Q: What does r2SCAN+rVV10 give for SiTe (R3m)?
A: The magnetization M is 0.00 μ_B/atom.

Task: estimate the r2SCAN+rVV10 result for the (13-1) surface of monoclinic Cu2GeS3 (Cc) (remark: may be polar).
Answer: surface energy γ 0.62 J/m2

Task: estimate the DFT (r2SCAN) result for Fe4Co8GaSi3 (No. 221).
Answer: theoretical band gap 0.00 eV

Q: What does DFT (r2SCAN) give for the (001) surface of Mn2Pd3 (No. 139)?
A: The surface energy γ is 1.40 J/m2.

Task: estimate the r2SCAN+DMFT at 600 K with a fixed double counting, paramagnetic result for Ti2NiRh5 (No. 55).
Answer: theoretical paramagnetic-phase band gap from dynamical mean-field theory 0.0 eV, DMFT mass enhancement 1.18, Sommerfeld parameter γ per f.u. in dynamical mean-field theory (DMFT) 16.2 mJ/(mol K²), DMFT instantaneous local magnetic moment 1.536 μB and DMFT persistent local moment 0.11 μB

Experimentally, Ag2MnSnS4 (monoclinic) has a band gap of 2.0 eV.
Task: estimate the hybrid DFT (HSE06) result for Ag2MnSnS4 (Pmn21).
Answer: theoretical band gap 1.71 eV

Q: What does DFT (r2SCAN) give for the (001) surface of Ag2CdSnTe3S (No. 8)?
A: The surface energy γ is 0.21 J/m2.

Task: estimate the DFT (r2SCAN) result for Ni4CuGa3 (No. 123).
Answer: modulus of rigidity (G) 50 GPa and E 137 GPa

Q: What does DFT (r2SCAN) give for quadruple perovskite CaMn3V4O12?
A: The magnetization M is 0.95 μ_B/atom.

Q: What does r2SCAN+rVV10 give for Cu2HgGeSe3S (No. 8)?
A: The modulus of rigidity (G) is 25 GPa and the E is 66 GPa.

Task: estimate the G₀W₀@HSE06 result for MgBe2Se3 (No. 9).
Answer: minimum direct G0W0 band gap (HSE06 starting point) 4.84 eV and Eg^dir − Eg (HSE06+G0W0) 0.27 eV

Q: What does r2SCAN+rVV10 give for SrP (No. 189)?
A: The magnetization M is 0.00 μ_B/atom.

Task: estimate the r2SCAN+rVV10 result for ZnBe3Te4 (No. 215).
Answer: modulus of rigidity (G) 37 GPa and E 91 GPa

Q: What does DFT (r2SCAN) give for the (110) surface of K2Ti2O5 (C2/m)?
A: The surface energy γ is 0.58 J/m2.

Q: What does DFT (r2SCAN) give for Mg3MoN4 (No. 31)?
A: The magnetization M is 0.00 μ_B/atom.

Q: What does r2SCAN+rVV10 give for Ti2PSe2 (R-3m)?
A: The density ρ is 4.94 g/cm^3, the energy relative to competing phases is 14 meV/atom, the cohesive energy per atom is 5.06 eV per atom and the total DOS at the Fermi energy is 0.40 per eV per atom.